Simulation summary

crystal & symmetry & case & theory & remark & highest Γ-point phonon frequency [cm^-1] \\
\hline
monoclinic Li2Se4SnTh & P2/m & - & PET-OMat-S+D3(BJ) (machine-learned potential) & without LO-TO splitting & 264 \\
KNaTiF6 & P312 & +3% biaxial strain in the (10-10) plane & PBEsol & without LO-TO splitting & 578 \\
tetragonal LuO8V2Y & I-4 & - & PBEsol & without LO-TO splitting & 830 \\
MnSn2 & P4/mmm & - & LDA & not the ground state; without LO-TO splitting & 211 \\